Computed values

a free-standing (100) film of 8 cation layers cut from polar orthorhombic (Pca21) ZrO2, polar axis c, in-plane lattice relaxed, with areas as cut, bare / r²SCAN+rVV10 (remark: not checked against measurements; the film left that phase as it relaxed, and what it became depends on the search) / effective coordination number in cation layer 1 (counted from the surface, mean of both faces) 5.1 / effective coordination number in cation layer 2 (counted from the surface, mean of both faces) 6.2 / effective coordination number in cation layer 3 (counted from the surface, mean of both faces) 6.6 / effective coordination number in cation layer 4 (counted from the surface, mean of both faces) 6.6
Ru(dmpd) adsorbed on Ru(10-11), dmpd: 2,4-dimethylpentadienyl / rev-vdW-DF2 (remark: this method missed its lab check) / formation energy (against Ru(s), CH4(g) and H2(g)) 4.61 eV
the gas-phase reaction SeMe(NiPr2) → SeMe + NiPr2 / r²SCAN-D4//PBE0-D3(BJ) (remark: not checked against measurements) / bond dissociation enthalpy at 298 K 171.1 kJ/mol
β-Si3N4 (0001) with surface densities of 6.0 nm⁻² for NH2 and 6.0 nm⁻² for NH, C atom (bonded to 2 H, C and Ga; one of 3 alike) of intact adsorbed GaEt3, adsorbate coverage of 0.67 per nm² / HSE06 ΔSCF on r²SCAN+rVV10 geometries (remark: not checked against measurements) / core-level C 1s binding-energy shift (relative to C bonded to 2 H, C and Ga in gaseous GaEt3) -2.20 eV
amorphous In-Ga-Zn oxide (In:Ga:Zn = 4:2:3), O atom (neighbours Ga at 1.83 Å (which has 4 O), Zn at 2.11 Å (5 O), In at 2.18 Å (5 O), In at 2.32 Å (5 O); 3.04 Å from the defect) at an O vacancy holding one H (charge -1; as H on metal; the missing O was bonded to 2 In and 1 Zn; nearest metals In at 1.7 Å, In at 2.1 Å, Zn at 2.1 Å, In at 3.4 Å and In at 3.5 Å) / r2SCAN (remark: such values missed their lab check; a learned potential made the glass; metals trap two of the electrons, and in HSE06 such forms are almost never as stable as charge +1) / quadrupole coupling C_Q of ¹⁷O 3.27 MHz / field-gradient asymmetry η 0.47
clean Si(100)-p(2×2) surface with asymmetric dimers, N atom (bonded to 2 C and Si) of intact adsorbed SiH(NMe2)3, adsorbate coverage of 0.85 per nm² / r²SCAN on r²SCAN+rVV10 geometries (remark: at best metastable, as a reacted form is lower) / Bader charge of N (ground state) -1.56 e / Bader charge of N (with the core hole, counting its charge) -1.35 e / adsorbate's gain of Bader electrons with the core hole (which overstates the charge transfer) 0.22
amorphous multicomponent oxide with In, Ga and Zn cations in a mole ratio of 1:1:2, O atom (neighbours In at 2.03 Å (which has 4 O), Zn at 2.13 Å (4 O), Zn at 2.13 Å (4 O), In at 2.44 Å (6 O); 2.6 Å from the defect) at an O vacancy holding one H (charge +1; as H on metal; the missing O was bonded to 3 In and 1 Zn; nearest metals Zn at 1.9 Å, In at 2.2 Å, In at 2.3 Å, In at 2.7 Å and Zn at 3.6 Å) / r²SCAN ΔSCF (remark: not checked against measurements; a learned potential made the glass; includes a lasting rearrangement of the glass; without the cell's charged background, about 0.2 eV higher per unit of positive charge) / core-level O 1s binding-energy shift (relative to its element's mean in the defect-free film) 0.27 eV
GaInZnO4 [R3m, no. 160], germanium replacing zinc (GeZn), ordered structure, charge state +2, phonon-carrier scattering neglected, defect concentration 1×10²⁰ cm⁻³, directionally averaged / HSE06 (partly with r²SCAN force constants) + T-matrix and Boltzmann transport (remark: the same calculation in r2SCAN missed its lab check on dopants that give free carriers; the real, disordered material conducts heat much less well) / lattice thermal conductivity at 300 K (with only the defect's mass change) 25.3 W/(m K)
bond scission of adsorbed CH3C(CH2)NH2 that gives CH3C(CH)NH2* and H* on cobalt (0001) / harmonic transition-state theory on rev-vdW-DF2 (remark: this method missed its lab check on barriers) / log10 of the forward rate constant in s⁻¹ (200 °C) 10.1 / log10 of the forward rate constant in s⁻¹ (300 °C) 10.6 / log10 of the forward rate constant in s⁻¹ (400 °C) 11.0 / log10 of the backward rate constant in s⁻¹ (300 °C, per site at unit coverages) 8.1 / log10 of the reaction probability per collision from the gas (300 °C) 0.0
gas-phase reaction Ti(NMe2)3(SMe) → Ti(NMe2)3 + SMe / r²SCAN-D4//PBE0-D3(BJ) (remark: not checked against measurements) / bond dissociation enthalpy at 298 K 336.6 kJ/mol
ZrSi2 [Cmcm, no. 63], Cu substituting for Zr in an off-center position / r2SCAN / relaxation volume (216-site supercell) -1.5 Å³ / distance from the defect atom to the nearest Si atom 2.24 Å / displacement of the Cu defect atom from the center of its site 0.83 Å / Bader charge of the Cu defect atom -0.11 e
RuAl [Pm-3m], free-standing 1.81 nm thick (111) film, 21 atomic layers, both faces Al-terminated / RPBE on rescaled r²SCAN geometries (remark: not checked against measurements) / excess energy over the bulk crystal (0 K, surplus atoms referred to Al metal) 0.159 eV/atom / excess energy per nominal surface area (0 K, surplus atoms referred to Al metal) 1.69 J/m²
AlSb, oxygen replacing antimony (OSb), 1E20 defects/cm3 of charge -1, O relaxes away from the ideal site, no phonon scattering by carriers, single-mode RTA, 300 K / HSE06 (partly with r²SCAN force constants) + T-matrix and Boltzmann transport (remark: the same calculation in r2SCAN missed its lab check on dopants that give free carriers; the defect's scattering is probably a little low) / phonon frequency (below which 50% of the heat is carried) 1.4 THz / phonon mean free path (below which 50% of the heat is carried) 42 nm
reaction Ir(EtCp)(cod)* → Ir(cod)* + (EtCp)* on Si-terminated IrSi(011) (axes b < a < c), cod: 1,5-cyclooctadiene / harmonic transition-state theory on rev-vdW-DF2 (remark: this method missed its lab check on barriers; the barrier may be far too high, as the path may not begin at the reactant's lowest pose; DFT didn't follow the whole path) / log10 of the forward rate constant in s⁻¹ (200 °C) 1.2 / log10 of the forward rate constant in s⁻¹ (300 °C) 3.1 / log10 of the forward rate constant in s⁻¹ (400 °C) 4.5 / log10 of the backward rate constant in s⁻¹ (300 °C, per site at unit coverages) -15.6 / log10 of the reaction probability per collision from the gas (300 °C) -4.0
amorphous HfO2 with 6.7 OH/nm², reaction O-H* + Hf(NMe2)4 → O-Hf(NMe2)3* + HNMe2 (Hf(NMe2)4 = tetrakis(dimethylamido)hafnium) at a full inhibitor layer of benzenethiol (bound by PhSH + OH* → C6H5S* + H2O; 4.2 per nm²), lateral cell area: 1.19 nm² / HSE06-D3(BJ)//r²SCAN+rVV10 (remark: not checked against measurements; a surface atom is drawn up, over an unknown barrier; one patch of a glass that a learned potential made; other bonds change too) / reaction energy (from the separated reactants to the separated products) 0.80 eV
borophosphosilicate glass (Si28B6P4O75, B:P:Si = 3:2:14), reaction B-O + H2 → B-H + H-O of one molecule with one B-O bond, at a representative 1.35 Å B–O bond, attacked B coordinated by 3 O, leaving O by 1 B and 1 Si, B–O–Si angle 142° / r²SCAN on r²SCAN+rVV10 geometries (remark: not checked against measurements; the glass is a bond-switching model) / energy of the molecule beside the bond before it reacts (relative to the free gas and the empty glass) -0.02 eV
perovskite-phase BaTiO3, pseudomorphic (110) layer, in-plane strain ε_xx = ε_yy = 0%, R3m, pseudocubic axes b ≥ a, one domain, constant-strain conditions at 0 K / r²SCAN+rVV10 with PBEsol's Born charges and ε∞ (remark: this method missed its lab check; the cell is polar, so this may be a frozen ferroelectric's response) / mean static permittivity 48.0 / static permittivity normal to the film 37.8 / static permittivity along a 47.6 / static permittivity along b 47.6 / static permittivity along c 48.8
amorphous Al2O3 with no terminating surface groups, MoO2Cl2 adsorbed on a full inhibitor layer of (dimethylamino)trimethylsilane (bound by SiMe3(NMe2) → SiC4H12N* + CH3*; 0.9 per nm²), lateral cell area: 1.11 nm² / r²SCAN+rVV10 (remark: one patch of a glass that a learned potential made) / shortest distance from the molecule's Mo to the surface's O 2.08 Å / shortest distance from the molecule's O to the surface's Al 1.89 Å / height of the precursor's Mo above the undisturbed layer's top heavy atom -2.1 Å / net Bader charge of the adsorbed molecule -0.51 e
Si-Si bond cleavage in SiHF2-SiH3 (a cluster model of silicon) by OH⁻ in aqueous solution, microsolvated by 3 extra waters, 1 mol/L etchant, associative route, not the most favorable path found / PBE0-D3(BJ)/SMD//B3LYP-D4 (remark: this method missed its lab check; rough, as a constrained structure stands in for a saddle) / Gibbs energy barrier at 25 °C (largest rise from the reactants or any minimum reached first) 50.1 kJ/mol
perovskite (CaTiO3)_8 containing 1 Ca-site La and 1 O-site N, energetically preferred among sampled configurations, mechanically free, P1 structure / DD-PBE0 on r²SCAN+rVV10 geometries (remark: not checked against measurements) / calculated band gap 3.14 eV
reaction Co(CH3CH(CH2)NC(CH3)NCH(CH3)CH3)(iPr-amd)* → Co(iPr-amd)* + CH3CH(CH2)NC(CH3)NCH(CH3)CH3* on Co/Si-terminated CoSi(100), iPr-amd: N,N'-diisopropylacetamidinate / r²SCAN+rVV10//rev-vdW-DF2 (remark: this method puts whole depositions too far uphill; the energy of spin polarization is rev-vdW-DF2's; the slab's lower magnetic state isn't used) / reaction energy (each species adsorbed separately) -0.58 eV
amorphous In-Ga oxide (In:Ga = 1:5), In atom (with a share of the trapped electrons; neighbours O at 2.19, 2.24, 2.25 and 2.55 Å; nearest metal Ga at 2.64 Å; 3.01 Å from the defect) at interstitial H (charge -1; as a hydroxyl; nearest metals Ga at 2.5 Å, In at 2.5 Å, Ga at 2.5 Å, Ga at 2.8 Å and In at 2.9 Å) / r²SCAN ΔSCF (remark: not checked against measurements; a learned potential made the glass; metals trap two of the electrons, and in HSE06 such forms are almost never as stable as charge +1; without the cell's charged background, about 0.2 eV higher per unit of positive charge) / core-level In 3d binding-energy shift (relative to its element's mean in the defect-free film) -0.44 eV
the gas-phase dissociative electron attachment e⁻ + CHClBr → CHCl + Br⁻ / ωB97M-V//ωB97X-D3(BJ) (remark: not checked against measurements; a ground state's spin is unsure) / thermochemical threshold energy at 0 K -0.37 eV
surface reaction CH2CH_ads → CH2_ads + CH_ads over Mo(111) / RPBE//rev-vdW-DF2 / activation barrier from the adsorbed reactant 0.85 eV
isolated neutral Li–Ag atom pair, lowest state found, classical two-body scattering using the repulsive portion of V(R), COM collision energy / scalar-relativistic PBE0 (remark: not checked against measurements) / momentum-transfer cross section (at 100 eV) 2.02 Å² / momentum-transfer cross section (at 300 eV) 1.05 Å² / momentum-transfer cross section (at 1000 eV) 0.456 Å² / momentum-transfer cross section (at 3000 eV) 0.182 Å²
amorphous Ga-Zn mixed oxide with a molar Ga-to-Zn ratio of 1:2, Ga atom (neighbours O at 1.83, 1.87 and 1.88 Å; H at 1.65 Å; nearest metal Zn at 2.83 Å; 1.65 Å from the defect) at an O vacancy holding one H (charge 0; as H on metal; the missing O was bonded to 1 Ga and 3 Zn; nearest metals Ga at 1.8 Å, Zn at 2.1 Å, Zn at 2.2 Å, Zn at 3.0 Å and Ga at 3.3 Å) / r2SCAN (remark: a learned potential made the glass; this form is never the stable one in HSE06) / net s spin on the atom (in its PAW sphere) 0.004 electrons / net p spin on the atom (in its PAW sphere) 0.007 electrons / net d spin on the atom (in its PAW sphere) 0.001 electrons
the gas-phase dissociative ionization e⁻ + Al(vinyl)2 → Al(vinyl) + C2H3⁺ + 2 e⁻ / PBE0-D3(BJ)//ωB97X-D3(BJ) (remark: not checked against measurements) / thermochemical threshold energy at 0 K 11.02 eV
α-cristobalite SiO2(101) slab with single (Q3) silanols at a coverage of 4.9 nm⁻², surface O atom (bonded to H and Si, and to Hf of the adsorbate; level with the adsorbate-free surface's top heavy atom) beside the adsorbed product of the step O-HfCl(OH)2* + H2O → O-Hf(OH)3* + HCl (earlier: HfCl4 binds at O-H and loses Cl as HCl, then H2O replaces the grafted group's Cl with OH, releasing HCl (twice)), adsorbate coverage of 0.61 per nm² / r²SCAN ΔSCF on r²SCAN+rVV10 geometries (remark: its lab check passed, but had no case like this; the product may have lower forms) / core-level O 1s binding energy (from the vacuum level of the adsorbate-free surface, calibrated to one measured line) 539.69 eV / core-level O 1s binding-energy shift (relative to the substrate's own line) 1.72 eV / initial-state part of the O 1s shift (relative to the substrate's own line) 1.39 eV / final-state (screening) part of the O 1s shift (relative to the substrate's own line) 0.33 eV
amorphous multicomponent oxide with In, Ga and Zn cations in a mole ratio of 2:2:1, O atom (of a hydroxyl; neighbours Ga at 1.83 Å (which has 4 O), In at 2.16 Å (6 O); H at 1.004 Å; 1.0 Å from the defect) at interstitial H (charge +1; as a hydroxyl; nearest metals Ga at 2.3 Å, Ga at 2.5 Å, Ga at 2.6 Å, In at 2.7 Å and In at 3.5 Å) / HSE06 on r²SCAN geometries (remark: such values missed their lab check; a learned potential made the glass; includes a lasting rearrangement of the glass) / quadrupole coupling C_Q of ¹⁷O 5.61 MHz / field-gradient asymmetry η 0.59
amorphous In-Zn oxide (In:Zn = 2:1), In atom (neighbours O at 2.09, 2.13 and 2.15 Å; H at 2.02 Å; nearest metal Zn at 2.96 Å; 1.73 Å from the defect) with the most spin in its sphere at an O vacancy holding one H (charge 0; as H on metal; the missing O was bonded to 3 In; nearest metals In at 1.7 Å, Zn at 2.4 Å, In at 2.5 Å, Zn at 2.5 Å and Zn at 3.2 Å) / r2SCAN (remark: not checked against measurements; a learned potential made the glass; the structure isn't a minimum in HSE06; it may ionize in a larger cell; this method's Ga and In couplings were 30 to 70% too small in two measured radicals; the isotropic part lacks core polarization; this form is never the stable one in HSE06) / isotropic ¹¹⁵In hyperfine coupling 3365 MHz / principal ¹¹⁵In hyperfine value (smallest in size) 3254 MHz / principal ¹¹⁵In hyperfine value (middle in size) 3262 MHz / principal ¹¹⁵In hyperfine value (largest in size) 3579 MHz
aqueous-phase reaction of HF, aided by H3O⁺, with the silicon nitride model compound Si(NH2)2F-NH2 to break the Si–N bond, 3 extra explicit H2O, [preassociated etchant] = 1 M, associative mechanism / LC-ωPBE-D3(BJ)/SMD//B3LYP-D4 (remark: this method missed its lab check; the change with temperature is unreliable; a lower path may exist; ωB97M-V's Si-N barriers are far below those from measured etch rates) / log10 of the Eyring rate per bond in s⁻¹ (80 °C, 1 mol/L of preassociated etchant) 4.1
bare Pt(111), Mo(CO)6 adsorbed, 1.07 nm² cell / transition-state theory on rev-vdW-DF2//r²SCAN+rVV10 (remark: this method missed its lab check on desorption; a lower, reacted state exists; its electronic state is in doubt) / Arrhenius activation energy of molecular desorption (250 °C) 2.18 eV / log10 of the rate constant of molecular desorption in s⁻¹ (150 °C) -7.3 / log10 of the rate constant of molecular desorption in s⁻¹ (250 °C) -2.3 / log10 of the rate constant of molecular desorption in s⁻¹ (350 °C) 1.1 / log10 of the rate constant of molecular desorption in s⁻¹ (450 °C) 3.5